Relaxed structures from a DFT study of interstitial Cr in Ga3AlAs4 (P-43m)

They can include metastable forms and reference structures, such as a clean host or a free molecule. Learned potentials proposed many of the starting structures, and made any amorphous part.

A periodic cell (Al6As24CrGa18, charge +1, atomic moments summing to 3.9 μB), relaxed in r2SCAN with forces of up to 0.13 eV/Å left:
49
Lattice="-5.6712 -5.6712 5.6712 -5.6712 5.6712 5.6712 -5.6712 0 -11.3425" pbc="T T T"
Ga -8.507 -0.049 -8.486
As -9.926 -1.423 -7.061
As -7.036 1.382 -7.028
As -9.994 4.325 -7.006
Al -11.29 0.068 -5.699
Al -11.395 -5.597 -5.588
Ga -8.487 -2.82 -5.65
Al -5.615 -0.035 -5.6
Ga -8.496 2.858 -5.595
As -12.7 -1.357 -4.289
As -9.9 -4.236 -4.23
As -7.082 -1.411 -4.223
As -9.918 1.431 -4.219
As -12.758 4.248 -4.238
Cr -14.19 -2.778 -2.803
Ga -11.279 -2.814 -2.807
Ga -5.669 -2.835 -2.812
Ga -8.495 0.011 -2.815
Ga -2.839 0.011 -2.816
Ga -14.179 0.07 -2.812
Ga -11.335 2.854 -2.808
As -7.084 -4.243 -1.393
As -9.909 -1.389 -1.382
As -4.249 -1.412 -1.407
As -12.743 1.437 -1.39
As -7.088 1.436 -1.405
As -9.91 4.259 -1.4
Ga -8.502 -2.831 0.017
Al -11.333 0.017 0.026
Al -5.719 -0.039 -0.027
Ga -8.505 2.838 0.02
As -9.915 -4.233 1.447
As -12.742 -1.391 1.448
As -7.098 -1.413 1.444
As -9.923 1.435 1.436
As -4.299 1.382 1.395
As -7.101 4.278 1.425
Ga -5.672 -2.82 2.849
Ga -8.516 0.011 2.843
Ga -11.338 -2.824 2.857
Ga -14.168 0.012 2.865
Ga -5.74 2.859 2.856
As -7.088 -4.24 4.261
As -9.937 -1.388 4.267
As -7.108 1.426 4.272
Ga -8.515 -2.818 5.631
Al -11.346 0.016 5.693
Ga -8.516 2.848 5.687
As -9.932 1.437 7.103

A periodic cell (Al6As24CrGa18, atomic moments summing to 3.3 μB), relaxed in r2SCAN with forces of up to 0.17 eV/Å left:
49
Lattice="-5.6712 -5.6712 5.6712 -5.6712 5.6712 5.6712 -5.6712 0 -11.3425" pbc="T T T"
As -7.114 1.333 -7.115
Ga -8.522 -2.859 -5.704
Al -5.688 -0.054 -5.694
Ga -8.513 2.791 -5.728
As -9.952 -4.297 -4.275
As -7.098 -1.466 -4.275
As -4.244 1.347 -4.292
As -9.923 1.35 -4.295
Ga -8.527 -0.058 -2.864
Ga -2.834 -0.062 -2.871
Ga -11.322 2.788 -2.904
Ga -11.394 -2.876 -2.815
Ga -5.614 2.678 -2.783
As -4.264 -1.464 -1.458
As -12.769 1.354 -1.452
As -7.1 -4.253 -1.404
As -9.944 -1.458 -1.431
As -7.115 1.336 -1.419
As -9.947 4.204 -1.445
Ga -8.521 -2.852 -0.001
Cr -14.184 -0.401 0.041
Al -5.685 -0.076 -0.025
Al -11.294 -0.027 0.031
Ga -8.513 2.809 -0.041
As -7.101 -1.459 1.414
As -4.253 1.341 1.365
As -9.9 1.414 1.403
As -7.1 4.203 1.364
As -12.558 -1.383 1.617
Ga -5.756 2.678 2.734
Ga -5.691 -2.887 2.811
Ga -8.536 -0.059 2.816
Ga -2.848 -0.064 2.799
Ga -11.353 2.788 2.812
Ga -14.153 -0.026 2.892
As -4.446 4.235 4.055
As -7.126 -4.276 4.219
As -4.276 -1.462 4.218
As -7.126 1.345 4.241
As -9.935 -1.469 4.255
Al -11.356 -0.039 5.644
Al -5.681 -0.05 5.648
Ga -8.519 2.803 5.63
Al -5.734 5.628 5.597
Ga -8.52 -2.873 5.652
As -9.944 1.406 7.035
As -7.096 -1.471 7.062
As -7.1 4.202 7.053
Ga -8.564 -0.046 8.414

A periodic cell (Al6As24CrGa18, atomic moments summing to 3.5 μB), relaxed in r2SCAN with forces of up to 0.18 eV/Å left:
49
Lattice="-5.6712 -5.6712 5.6712 -5.6712 5.6712 5.6712 -5.6712 0 -11.3425" pbc="T T T"
As -7.07 1.461 -7.128
Ga -8.488 -2.755 -5.711
Al -5.669 0.036 -5.713
Ga -8.495 2.875 -5.709
As -9.912 -4.263 -4.299
As -7.079 -1.381 -4.285
As -9.921 1.468 -4.282
Ga -11.297 -2.83 -2.867
Ga -5.673 -2.819 -2.871
Ga -8.511 0.037 -2.877
Ga -2.833 -0.001 -2.887
Ga -11.327 2.861 -2.844
As -9.906 -1.395 -1.457
As -4.269 -1.391 -1.456
As -12.733 1.41 -1.458
As -7.088 1.449 -1.462
As -9.926 4.281 -1.44
Ga -8.509 -2.839 -0.056
Al -5.661 0.05 -0.051
Al -11.33 0.007 -0.027
Ga -8.511 2.85 -0.045
Al -0.088 -0.059 0.063
As -7.136 -1.338 1.332
As -9.92 -4.232 1.38
As -12.741 -1.404 1.383
As -1.47 -1.435 1.44
As -9.931 1.452 1.375
As -4.252 1.459 1.369
As -7.093 4.267 1.363
Ga -5.724 -2.654 2.747
Ga -11.334 -2.822 2.796
Ga -14.159 -0.001 2.803
Ga -8.53 0.046 2.808
Ga -2.827 0.08 2.792
Ga -5.681 2.869 2.791
As -7.081 -4.267 4.213
As -9.925 -1.394 4.21
As -4.254 -1.278 4.221
As -12.749 1.436 4.214
As -7.099 1.455 4.213
Ga -8.506 -2.824 5.598
Al -11.342 0.009 5.635
Al -5.671 0.083 5.64
Ga -8.53 2.859 5.625
As -7.013 -1.453 6.987
As -9.915 1.413 7.037
Ga -8.378 -0.083 8.366
Cr -9.999 1.372 9.751
As -9.934 -1.372 9.887

A periodic cell (Al6As24CrGa18, charge +2, atomic moments summing to 3.3 μB), relaxed in r2SCAN:
49
Lattice="-5.6712 -5.6712 5.6712 -5.6712 5.6712 5.6712 -5.6712 0 -11.3425" pbc="T T T"
As -7.094 1.34 -7.123
Ga -8.511 -2.797 -5.702
Al -5.676 -0.052 -5.69
Ga -8.532 2.692 -5.702
As -9.974 -4.254 -4.253
As -7.08 -1.457 -4.267
As -9.944 1.336 -4.265
As -4.232 1.342 -4.298
Ga -8.502 -0.057 -2.858
Ga -11.291 2.842 -2.913
Ga -11.426 -2.817 -2.806
Ga -2.845 -0.069 -2.849
Ga -5.587 2.672 -2.792
As -12.735 1.408 -1.469
As -9.915 -1.475 -1.446
As -4.267 -1.471 -1.442
As -7.107 1.353 -1.43
As -9.928 4.203 -1.427
Ga -8.507 -2.888 -0.022
Cr -14.195 -0.085 -0.001
Al -5.683 -0.072 -0.023
Al -0.104 -0.054 -0.027
Al -11.266 -0.039 -0.017
Ga -8.507 2.779 -0.023
As -12.708 -1.511 1.423
As -7.102 -1.471 1.394
As -9.914 1.384 1.41
As -4.258 1.353 1.381
As -7.102 4.209 1.391
Ga -5.775 2.678 2.738
Ga -5.697 -2.886 2.806
Ga -8.517 -0.066 2.803
Ga -2.865 -0.057 2.811
Ga -11.341 2.788 2.813
Ga -14.164 -0.055 2.876
As -7.119 -4.289 4.217
As -9.937 -1.461 4.23
As -4.288 -1.459 4.219
As -7.128 1.349 4.249
As -12.749 1.383 4.236
As -4.327 4.164 4.198
Ga -8.532 -2.891 5.642
Al -11.355 -0.061 5.648
Al -5.691 -0.052 5.641
Ga -8.535 2.783 5.643
As -7.117 -1.463 7.047
As -9.959 1.38 7.059
As -7.127 4.189 7.075
Ga -8.541 -0.05 8.424

A periodic cell (Al6As24CrGa18, charge +2, atomic moments summing to 3.3 μB), relaxed in r2SCAN with forces of up to 0.14 eV/Å left:
49
Lattice="-5.6712 -5.6712 5.6712 -5.6712 5.6712 5.6712 -5.6712 0 -11.3425" pbc="T T T"
Ga -8.507 -0.085 -8.486
As -9.936 -1.43 -7.053
As -7.048 1.401 -7.046
Al -11.291 0.069 -5.698
Al -11.396 -5.599 -5.598
Ga -8.487 -2.819 -5.648
Al -5.605 -0.049 -5.602
Ga -8.486 2.84 -5.578
As -12.724 -1.355 -4.261
As -9.896 -4.247 -4.237
As -7.09 -1.403 -4.227
As -9.923 1.426 -4.211
As -12.747 4.24 -4.243
Cr -14.181 -2.814 -2.803
Ga -11.248 -2.815 -2.809
Ga -5.668 -2.828 -2.815
Ga -8.486 0.011 -2.809
Ga -2.852 0.011 -2.822
Ga -14.174 0.106 -2.815
Ga -5.668 2.841 -2.815
Ga -11.331 2.854 -2.802
As -7.081 -4.236 -1.399
As -15.63 -1.35 -1.364
As -9.904 -1.383 -1.379
As -4.248 -1.402 -1.401
As -12.736 1.444 -1.383
As -7.086 1.447 -1.393
As -9.903 4.264 -1.407
Ga -8.497 -2.832 0.012
Al -11.33 0.021 0.025
Al -5.733 -0.049 -0.026
Ga -8.511 2.838 0.028
As -9.922 -4.224 1.436
As -12.736 -1.387 1.444
As -9.926 1.434 1.442
As -4.287 1.401 1.415
As -7.105 4.287 1.422
As -7.104 -1.409 1.45
Ga -5.677 -2.819 2.846
Ga -8.518 0.01 2.849
Ga -5.76 2.85 2.848
Ga -14.162 0.012 2.864
As -7.09 -4.244 4.254
As -9.945 -1.387 4.272
As -7.112 1.423 4.28
Ga -8.521 -2.826 5.622
Al -11.352 0.022 5.69
Ga -8.522 2.851 5.686
As -9.943 1.444 7.097

A periodic cell (Al6As24CrGa18, atomic moments summing to 3.5 μB), relaxed in r2SCAN:
49
Lattice="-5.6712 -5.6712 5.6712 -5.6712 5.6712 5.6712 -5.6712 0 -11.3425" pbc="T T T"
As -7.084 -1.421 -9.908
Ga -8.508 -0.072 -8.488
As -9.929 -1.42 -7.056
As -7.033 1.354 -7.037
Al -11.292 0.065 -5.698
Al -11.397 -5.602 -5.593
Ga -8.494 -2.82 -5.646
Al -5.623 -0.033 -5.604
Ga -8.492 2.867 -5.627
As -12.7 -1.34 -4.291
As -9.911 -4.236 -4.226
As -7.08 -1.42 -4.22
As -9.907 1.438 -4.229
Cr -14.183 -2.802 -2.796
Ga -11.297 -2.808 -2.809
Ga -8.497 0.014 -2.821
Ga -2.837 0.015 -2.809
Ga -14.176 0.053 -2.812
Ga -11.332 2.852 -2.812
As -7.092 -4.24 -1.39
As -9.916 -1.391 -1.387
As -4.251 -1.417 -1.407
As -12.744 1.436 -1.389
As -7.087 1.438 -1.404
As -9.91 4.256 -1.397
As -15.668 -1.324 -1.336
Ga -8.507 -2.832 0.02
Al -11.337 0.021 0.021
Al -5.71 -0.032 -0.02
Ga -8.504 2.832 0.021
As -9.92 -4.231 1.448
As -12.748 -1.392 1.439
As -7.096 -1.413 1.441
As -9.922 1.432 1.437
As -4.295 1.367 1.403
As -7.097 4.28 1.426
Ga -11.342 -2.825 2.855
Ga -5.672 -2.818 2.852
Ga -14.176 0.014 2.861
Ga -8.505 0.015 2.851
Ga -11.34 2.823 2.862
Ga -5.715 2.877 2.852
As -7.096 -4.23 4.27
As -9.938 -1.387 4.271
As -7.095 1.434 4.266
Ga -8.52 -2.802 5.655
Al -11.345 0.023 5.696
Ga -8.511 2.849 5.687
As -9.931 1.434 7.102

A periodic cell (Al6As24CrGa18, charge +1, atomic moments summing to 3.9 μB), relaxed in r2SCAN with forces of up to 0.13 eV/Å left:
49
Lattice="-5.6712 -5.6712 5.6712 -5.6712 5.6712 5.6712 -5.6712 0 -11.3425" pbc="T T T"
As -7.108 1.346 -7.11
Ga -8.518 -2.86 -5.696
Al -5.687 -0.054 -5.689
Ga -8.517 2.75 -5.695
As -7.09 -1.475 -4.274
As -9.932 1.349 -4.28
As -4.25 1.347 -4.291
As -9.998 -4.263 -4.226
Ga -8.508 -0.06 -2.866
Ga -2.848 -0.066 -2.857
Ga -11.297 2.851 -2.929
Ga -11.416 -2.822 -2.79
Ga -5.615 2.706 -2.792
As -12.709 1.408 -1.493
As -9.913 -1.466 -1.429
As -4.266 -1.472 -1.442
As -7.11 1.344 -1.427
As -9.933 4.208 -1.43
Ga -8.504 -2.894 -0.017
Cr -14.186 -0.056 -0.025
Al -5.683 -0.07 -0.024
Al -11.309 -0.046 -0.016
Ga -8.518 2.778 -0.027
As -12.705 -1.52 1.444
As -7.099 -1.47 1.395
As -4.255 1.347 1.378
As -9.927 1.373 1.403
As -7.11 4.208 1.378
Ga -5.753 2.708 2.742
Ga -5.694 -2.888 2.811
Ga -8.521 -0.065 2.805
Ga -2.863 -0.062 2.817
Ga -14.177 -0.048 2.849
Ga -11.345 2.783 2.813
As -7.111 -4.302 4.219
As -9.931 -1.462 4.244
As -4.279 -1.476 4.23
As -7.117 1.346 4.24
As -12.756 1.373 4.233
As -4.333 4.15 4.184
Ga -8.519 -2.893 5.645
Al -11.355 -0.053 5.649
Al -5.682 -0.053 5.643
Ga -8.533 2.774 5.64
Al -5.729 5.625 5.642
As -7.107 -1.465 7.054
As -9.953 1.372 7.064
As -7.127 4.206 7.053
Ga -8.534 -0.052 8.448

A periodic cell (Al6As24CrGa18, charge +2, atomic moments summing to 3.3 μB), relaxed in r2SCAN with forces of up to 0.12 eV/Å left:
49
Lattice="-5.6712 -5.6712 5.6712 -5.6712 5.6712 5.6712 -5.6712 0 -11.3425" pbc="T T T"
As -7.111 1.444 -7.11
Ga -8.528 -2.827 -5.687
Al -5.766 0.01 -5.684
Ga -8.525 2.844 -5.687
As -9.952 -4.225 -4.267
As -7.124 -1.416 -4.256
As -9.924 1.423 -4.273
Ga -5.61 -2.76 -2.911
Ga -11.427 2.759 -2.905
Ga -11.362 -2.82 -2.848
Ga -8.531 0.012 -2.847
Ga -2.807 0.002 -2.776
As -7.047 -4.196 -1.459
As -9.98 4.232 -1.456
As -9.949 -1.396 -1.437
As -4.251 -1.406 -1.412
As -12.785 1.415 -1.41
As -7.087 1.405 -1.435
Cr -8.514 -5.646 0.022
Ga -8.497 -2.732 -0.015
Al -11.352 0.014 -0.014
Al -5.668 0.014 -0.004
Ga -8.518 2.764 -0.014
As -9.982 -4.187 1.436
As -12.777 -1.399 1.392
As -7.067 -1.394 1.421
As -1.422 -1.398 1.41
As -9.931 1.4 1.419
As -4.225 1.411 1.388
As -7.038 4.228 1.433
Ga -5.656 -2.818 2.831
Ga -14.205 0.015 2.767
Ga -8.491 0.008 2.829
Ga -2.839 -0.003 2.836
Ga -11.417 -2.747 2.892
Ga -5.573 2.748 2.893
As -9.903 -1.406 4.249
As -4.258 -1.403 4.247
As -7.069 -4.222 4.25
As -7.097 1.425 4.25
Al -5.677 -5.667 5.665
Ga -8.493 -2.822 5.667
Al -11.255 0.033 5.671
Al -5.673 0 5.662
Ga -8.494 2.847 5.665
As -7.089 -1.403 7.08
As -9.902 1.45 7.098
Ga -8.503 0.002 8.489
As -9.924 -1.389 9.917

A periodic cell (Al6As24CrGa18, charge +2, atomic moments summing to 3.3 μB), relaxed in r2SCAN with forces of up to 0.10 eV/Å left:
49
Lattice="-5.6712 -5.6712 5.6712 -5.6712 5.6712 5.6712 -5.6712 0 -11.3425" pbc="T T T"
Ga -8.487 -0.003 -8.515
As -9.884 -1.426 -7.104
As -7.059 1.414 -7.112
Ga -8.492 2.835 -5.757
Ga -8.488 -2.835 -5.679
Al -5.689 0.054 -5.631
As -9.914 -4.238 -4.273
As -7.042 -1.444 -4.27
As -9.934 1.383 -4.291
As -12.745 -1.428 -4.246
Ga -11.32 -2.836 -2.851
Ga -11.412 2.826 -2.854
Ga -8.479 -0.113 -2.839
Ga -14.155 -0.003 -2.85
Ga -2.796 -0.002 -2.829
Cr -8.467 2.802 -2.822
As -9.909 -1.447 -1.407
As -4.199 -1.434 -1.432
As -12.752 1.405 -1.412
As -7.007 1.374 -1.388
As -9.923 4.303 -1.396
Ga -8.459 -2.839 -0.002
Al -5.567 -0.081 0.05
Al -16.994 0.005 -0.009
Al -11.261 0.051 -0.046
Ga -8.453 2.828 0.08
As -9.871 -4.26 1.41
As -12.699 -1.367 1.384
As -7.06 -1.427 1.421
As -1.405 -1.402 1.397
As -9.888 1.41 1.435
As -4.222 1.424 1.414
As -7.037 4.27 1.428
Ga -5.637 -2.851 2.831
Ga -11.215 -2.82 2.838
Ga -8.457 -0.008 2.836
Ga -14.145 0.104 2.831
Ga -11.301 2.834 2.84
Ga -5.636 2.826 2.832
As -7.055 -4.252 4.247
As -9.869 -1.398 4.274
As -12.705 1.43 4.265
As -7.05 1.424 4.251
Al -5.701 -0.08 5.612
Ga -8.469 -2.853 5.664
Al -11.299 0.005 5.677
Ga -8.473 2.817 5.671
As -9.89 1.419 7.087
As -9.914 -1.399 9.912

A periodic cell (Al6As24CrGa18, charge +1, atomic moments summing to 3.9 μB), relaxed in r2SCAN:
49
Lattice="-5.6712 -5.6712 5.6712 -5.6712 5.6712 5.6712 -5.6712 0 -11.3425" pbc="T T T"
As -7.092 1.426 -7.132
Ga -8.57 -2.912 -5.774
Al -5.668 0.008 -5.753
Ga -8.504 2.836 -5.715
As -7.129 -1.474 -4.355
As -9.934 -4.274 -4.281
As -9.919 1.423 -4.303
Ga -11.34 -2.841 -2.879
Ga -8.541 0.003 -2.881
Cr -5.685 0.011 -2.869
Ga -2.774 -0.001 -2.854
Ga -11.331 2.822 -2.869
As -9.934 -1.416 -1.459
As -12.748 1.398 -1.468
As -9.92 4.254 -1.465
As -4.199 -1.471 -1.393
As -7.133 1.47 -1.383
Ga -8.442 -2.777 -0.101
Al -11.343 -0.002 -0.035
Al -5.656 0.007 0.018
Ga -8.567 2.897 0.034
As -9.858 -4.214 1.331
As -12.757 -1.42 1.373
As -7.076 -1.422 1.395
As -9.92 1.395 1.392
As -4.232 1.424 1.396
As -7.064 4.25 1.394
Ga -11.332 -2.791 2.804
Ga -5.661 -2.846 2.799
Ga -14.169 -0.009 2.789
Ga -8.493 -0.008 2.809
Ga -2.823 -0.008 2.802
Ga -11.34 2.785 2.803
Ga -5.653 2.828 2.812
As -7.071 -4.245 4.235
As -9.907 -1.415 4.231
As -4.255 -1.416 4.205
As -12.753 1.392 4.22
As -7.065 1.399 4.215
Ga -8.495 -2.838 5.642
Al -11.328 -0.006 5.642
Al -5.659 -0.014 5.641
Al -5.669 5.656 5.637
Ga -8.437 2.758 5.705
As -7.076 -1.426 7.049
As -9.921 1.393 7.074
As -7.07 4.248 7.068
Ga -8.495 -0.03 8.472
As -9.921 -1.419 9.895

A periodic cell (Al6As24CrGa18, atomic moments summing to 3.4 μB), relaxed in r2SCAN:
49
Lattice="-5.6712 -5.6712 5.6712 -5.6712 5.6712 5.6712 -5.6712 0 -11.3425" pbc="T T T"
Al -5.682 -0.016 -11.303
As -7.093 -1.43 -9.889
Ga -8.504 -0.023 -8.466
As -9.903 -1.46 -7.057
As -7.097 1.413 -7.052
As -9.921 4.256 -7.048
Ga -8.51 -2.887 -5.659
Al -11.258 -0.075 -5.567
Al -5.691 0.001 -5.639
Ga -8.496 2.838 -5.642
As -7.128 -1.421 -4.258
As -4.27 1.428 -4.251
As -9.929 -4.272 -4.223
As -12.749 -1.441 -4.207
As -9.9 1.429 -4.209
Ga -11.342 -2.865 -2.797
Ga -5.751 -2.798 -2.808
Ga -14.166 -0.008 -2.806
Ga -8.502 -0.006 -2.798
Ga -2.87 0.061 -2.811
Ga -11.352 2.823 -2.811
Ga -5.667 2.827 -2.801
As -9.92 -1.428 -1.395
As -4.425 -1.266 -1.399
As -12.738 1.394 -1.386
As -7.106 1.434 -1.382
As -9.957 4.272 -1.395
Ga -8.511 -2.853 0.004
Al -11.342 -0.031 0.03
Ga -8.528 2.866 -0.01
Al -5.735 0.067 0.103
As -7.092 -1.458 1.429
As -4.211 1.413 1.438
As -7.069 4.272 1.429
As -12.754 -1.422 1.461
As -9.929 1.418 1.458
Ga -5.652 -2.849 2.855
Ga -8.477 -0.086 2.862
Ga -14.183 -0.008 2.864
Ga -5.599 2.798 2.874
Cr -8.451 2.864 3.142
As -7.073 -4.26 4.279
As -9.922 -1.434 4.297
As -6.927 1.231 4.274
As -12.759 1.392 4.282
Ga -8.477 -2.84 5.691
Al -11.297 0.024 5.694
Ga -8.493 2.845 5.679
As -9.89 1.419 7.118

A periodic cell (Al6As24CrGa18, atomic moments summing to 3.5 μB), relaxed in r2SCAN:
49
Lattice="-5.6712 -5.6712 5.6712 -5.6712 5.6712 5.6712 -5.6712 0 -11.3425" pbc="T T T"
Ga -8.582 -0.078 -8.411
As -7.08 1.414 -7.074
As -9.973 -1.436 -7.034
Al -5.654 0.001 -5.674
Al -11.333 0.075 -5.678
Ga -8.486 2.857 -5.669
Ga -8.499 -2.821 -5.643
As -9.931 -4.254 -4.251
As -7.079 -1.397 -4.252
As -9.909 1.455 -4.253
Ga -8.482 0.04 -2.853
Ga -2.83 0.001 -2.852
Ga -5.668 -2.82 -2.841
Ga -11.296 -2.708 -2.788
Ga -11.335 2.861 -2.834
As -7.086 -4.225 -1.425
As -9.887 -1.352 -1.39
As -4.248 -1.405 -1.435
As -7.07 1.444 -1.421
As -12.76 1.452 -1.409
As -9.913 4.263 -1.418
Ga -8.494 -2.828 0.001
Al -11.348 0.043 0.004
Al -5.657 0.004 -0.02
Ga -8.491 2.852 -0.012
As -9.916 -4.235 1.408
As -12.745 -1.396 1.406
As -7.088 -1.391 1.404
As -1.409 -1.38 1.407
As -4.241 1.411 1.4
As -9.921 1.457 1.404
As -7.073 4.277 1.391
Ga -11.342 -2.83 2.808
Ga -5.686 -2.813 2.816
Ga -14.172 0.007 2.84
Ga -8.486 0.052 2.805
Ga -5.664 2.852 2.792
As -7.079 -4.252 4.239
As -9.954 -1.344 4.196
As -7.074 1.457 4.229
Ga -8.543 -2.686 5.59
Al -11.344 0.044 5.669
Ga -8.501 2.863 5.653
Cr -7.128 -4.189 7.088
As -7.081 -1.283 7.08
As -9.926 1.456 7.077
Ga -8.511 0.069 8.507
As -9.875 -1.43 9.869
Al -11.263 -0.054 11.255

A periodic cell (Al6As24CrGa18, charge +2, atomic moments summing to 3.3 μB), relaxed in r2SCAN:
49
Lattice="-5.6712 -5.6712 5.6712 -5.6712 5.6712 5.6712 -5.6712 0 -11.3425" pbc="T T T"
As -7.125 1.397 -7.096
Ga -8.532 -2.848 -5.767
Al -5.632 0.045 -5.727
Ga -8.537 2.824 -5.691
As -9.977 -4.3 -4.299
As -7.065 -1.376 -4.294
As -9.959 1.423 -4.281
As -4.263 1.402 -4.242
Ga -11.454 -2.847 -2.862
Ga -11.364 2.827 -2.86
Cr -8.517 -2.865 -2.847
Ga -2.826 -0.014 -2.844
Ga -8.517 0.096 -2.849
Ga -5.673 2.831 -2.837
As -12.775 1.401 -1.453
As -9.969 -1.375 -1.404
As -4.24 -1.409 -1.411
As -7.074 1.422 -1.415
As -9.952 4.215 -1.414
Al -11.404 0.045 0.032
Al -5.67 -0.007 -0.006
Ga -8.497 2.828 -0.011
Ga -8.505 -2.85 0.069
As -12.758 -1.457 1.387
As -7.081 -1.411 1.414
As -9.91 1.402 1.397
As -4.265 1.408 1.406
As -7.102 4.239 1.413
Ga -5.685 -2.857 2.819
Ga -14.191 -0.125 2.821
Ga -8.506 -0.01 2.83
Ga -2.86 -0.015 2.813
Ga -11.253 2.829 2.834
Ga -5.684 2.808 2.819
As -7.095 -4.254 4.245
As -9.914 -1.436 4.229
As -4.287 -1.414 4.23
As -7.096 1.407 4.239
As -4.265 4.234 4.231
As -12.73 1.369 4.272
Al -5.748 5.584 5.608
Ga -8.525 -2.862 5.661
Al -11.285 -0.085 5.71
Al -5.694 -0.008 5.654
Ga -8.513 2.807 5.651
As -7.124 -1.412 7.058
As -9.938 1.416 7.075
As -7.121 4.231 7.087
Ga -8.538 -0.018 8.49

A periodic cell (Al6As24CrGa18, atomic moments summing to 3.5 μB), relaxed in r2SCAN:
49
Lattice="-5.6712 -5.6712 5.6712 -5.6712 5.6712 5.6712 -5.6712 0 -11.3425" pbc="T T T"
As -7.097 1.421 -7.123
Ga -8.564 -2.738 -5.739
Al -5.678 0.041 -5.694
Ga -8.526 2.824 -5.699
As -9.942 -4.304 -4.275
As -7.099 -1.316 -4.28
As -9.95 1.418 -4.271
Ga -11.352 -2.853 -2.882
Ga -8.53 0.029 -2.851
Ga -2.829 0.002 -2.868
Ga -11.384 2.814 -2.856
Ga -5.676 2.823 -2.852
Ga -5.634 -2.731 -2.809
As -9.89 -1.466 -1.482
As -4.225 -1.393 -1.4
As -12.778 1.376 -1.432
As -7.102 1.413 -1.428
As -9.993 4.19 -1.37
Al -11.276 -0.091 -0.094
Ga -8.49 -2.854 -0.02
Al -5.688 0.006 -0.012
Ga -8.51 2.807 0.015
As -9.919 -4.251 1.398
As -12.767 -1.422 1.393
As -7.079 -1.438 1.39
Cr -12.799 1.438 1.438
As -9.94 1.376 1.408
As -4.265 1.415 1.396
As -7.096 4.237 1.404
Ga -5.685 -2.872 2.803
Ga -8.514 -0.043 2.819
Ga -2.836 0.007 2.803
Ga -5.692 2.806 2.815
Ga -14.282 -0.129 2.911
As -7.088 -4.27 4.239
As -9.928 -1.447 4.24
As -4.299 -1.391 4.199
As -12.768 1.368 4.242
As -7.105 1.398 4.231
As -4.277 4.222 4.227
Ga -8.51 -2.864 5.646
Al -5.683 5.632 5.645
Al -11.343 -0.037 5.651
Al -5.694 0.002 5.663
Ga -8.513 2.793 5.662
As -7.094 -1.44 7.055
As -9.938 1.393 7.07
As -7.112 4.234 7.069
Ga -8.527 -0.044 8.484

A periodic cell (Al12As48CrGa36, charge +2, atomic moments summing to 3.4 μB), relaxed in r2SCAN:
97
Lattice="5.6712 11.3425 5.6712 5.6712 5.6712 -11.3425 -5.6712 11.3425 -5.6712" pbc="T T T"
As 1.348 18.426 -15.596
Ga 2.673 16.906 -14.093
As 4.231 12.777 -12.767
As 1.336 15.52 -12.69
Ga 2.822 19.872 -11.36
Al 5.643 11.374 -11.336
Ga 2.839 14.157 -11.299
Al -0.024 17.016 -11.303
Al 5.662 22.712 -11.322
As 4.247 9.925 -9.948
As 1.389 12.747 -9.904
As -1.437 15.578 -9.905
As 4.264 15.603 -9.935
As 1.436 18.424 -9.938
As 7.066 18.429 -9.939
As 4.261 21.262 -9.938
As 7.098 24.117 -9.913
Ga 5.626 8.523 -8.485
Ga 8.487 11.327 -8.487
Ga 2.859 11.355 -8.526
Ga 0.013 14.2 -8.477
Ga 5.689 14.178 -8.514
Ga 2.861 17.027 -8.511
Ga 0.021 19.84 -8.505
Ga 5.666 19.847 -8.505
Ga 2.823 22.665 -8.517
Ga 8.498 22.677 -8.503
Ga 5.624 25.489 -8.523
As 1.484 9.86 -7.151
As 4.249 7.062 -7.082
As 7.061 9.926 -7.087
As 4.267 12.76 -7.1
As 1.446 15.603 -7.091
As 7.089 15.592 -7.093
As 4.26 18.436 -7.077
As 9.896 18.428 -7.099
As 1.415 21.263 -7.084
As 7.074 21.272 -7.088
As 4.231 24.081 -7.091
As -1.421 12.752 -7.023
Al 0.139 11.251 -5.75
Ga -3.005 14.269 -5.761
Ga 2.861 8.484 -5.653
Al 5.664 11.35 -5.661
Ga 2.876 14.196 -5.688
Ga 8.489 14.162 -5.679
Al 0.014 16.994 -5.692
Al 5.678 17.008 -5.68
Al 11.292 16.992 -5.693
Ga 2.827 19.846 -5.67
Ga 8.485 19.847 -5.679
Al 5.656 22.682 -5.674
As 1.394 7.107 -4.26
As 4.268 9.913 -4.251
As -1.417 9.971 -4.261
As 1.466 12.747 -4.262
As 7.083 12.753 -4.25
As -1.423 15.557 -4.256
As 9.903 15.585 -4.259
As 1.405 18.415 -4.259
As 7.087 18.418 -4.262
Cr -1.452 12.781 -4.232
As 4.271 15.602 -4.247
As 4.246 21.274 -4.247
Ga 2.84 5.703 -2.858
Ga 2.868 17.046 -2.854
Ga -0.017 19.829 -2.852
Ga 5.66 19.83 -2.865
Ga 0.012 8.525 -2.808
Ga 2.874 11.318 -2.812
Ga 5.677 14.175 -2.831
Ga 0.167 14.266 -2.761
Ga 8.494 17.001 -2.835
Ga 2.809 22.657 -2.816
As 1.338 4.32 -1.49
As -1.422 12.761 -1.473
As 4.262 7.078 -1.418
As 1.444 9.915 -1.41
As 4.273 12.756 -1.405
As 7.079 15.599 -1.411
As 1.489 15.663 -1.355
As -1.422 18.418 -1.423
As 4.264 18.451 -1.403
As 1.378 21.259 -1.419
Ga 2.857 8.493 0.011
Al 0.014 11.323 -0.027
Al 5.687 11.335 0.011
Ga 2.857 14.15 0.023
Ga 8.498 14.173 -0.008
Al 5.666 17.011 0.002
Ga 2.808 19.863 -0.022
As 1.428 7.074 1.411
As 4.258 9.926 1.414
As 7.101 12.761 1.432
As 4.248 15.601 1.416
Ga 2.818 11.331 2.819
Ga 5.633 14.15 2.811
